Computed values

1. pristine W(110), WCl5 adsorbed on a full inhibitor layer of aniline (bound by aniline → C6H6N* + ½ H2; 2.7 per nm²), 1.48 nm² cell: r2SCAN+rVV10 (remark: the adsorbed precursor is ionized, so this holds only at about one per cell) shortest Cl–H distance between the molecule and an inhibitor (Cl in the molecule, H in the inhibitor) 2.38 Å, z(W, precursor) − z(top heavy atom, undisturbed layer) 1.0 Å, net Bader charge of the adsorbed molecule -0.77 e